Calculated properties

crystal  symmetry  case  experiment  theory  remark  result
HgB2C8N8  P-3m1  +3% biaxial strain in the (0001) plane  -  HSE06+D3  -  calculated lowest direct band-gap energy E_dir 6.597 eV; energy relative to the unstrained structure 3.423 meV/atom; average in-plane stress (tensile positive) 1.288 GPa
Pb5SnS4Se2  P-3m1  -1.2% biaxial strain in the (11-20) plane  -  DFT-PBEsol  -  atomic volume 25.8 Å³ per atom
LaCu2Ga3  P6/mmm  -  -  BLYP  -  atomic volume 19.0 Å³ per atom
Cu2Ga2STe3  C2  -  -  r2SCAN+D3(BJ)-ATM  doubtful  ε_∞ (isotropic average) 10.79; directionally averaged long-wavelength refractive index 3.285
Zr2HfS2Se4  P3m1  on the lattice of Zr2PtS2Se4  -  hybrid DFT (HSE06)  -  calculated energy band gap 0.90 eV
low quartz (SiO2)  -  at 1.5 GPa  SiO2 (quartz, P3121) at ambient pressure: refractive index = 1.544 (optical frequencies); SiO2 (α-quartz, P3121) at ambient pressure: exciton binding energy = 0.6 eV (single crystal, approximate, absorption edge minus first exciton peak)  HSE06+BSE  -  E_b^exc of the direct-exciton ground state 1.128 eV; refractive index at λ = 589 nm from the Bethe–Salpeter equation 1.618
LiTlCl2  Cmcm  -1.5% biaxial strain in the (010) plane  -  DFT (r2SCAN)  -  energy relative to the unstrained structure 1.009 meV/atom; average in-plane stress (tensile positive) -0.426 GPa
Ti3LiAl2  Cmmm  on the lattice of Ti3ZnAl2  -  DFT (r2SCAN)  -  λ 0.445; 300 K electron mean free path 3.405 nm
PbLaAuSeTe2  Cmcm  -  -  DFT (r2SCAN)  -  ΔE_f -0.99 eV atom⁻¹
Ru2PtPd  P4/mmm  -  -  hybrid DFT (HSE06)  -  calculated energy band gap 0.00 eV
W2MoSi  P42/mmc  -  -  DFT-PBEsol  -  lowest zone-centre optic mode frequency (negative when imaginary) 111.9 cm⁻¹; phonon resistivity ρ_ph perpendicular to c at T = 300 K 13.71 μΩ-cm; ρ_ph(300 K) along c 13.51 μΩ-cm; λ 0.438; 300 K electron mean free path 7.375 nm
Rb3WO3F3  R3  -  -  DFT-PBEsol  without LO-TO splitting  highest Γ-point phonon frequency 899 cm⁻¹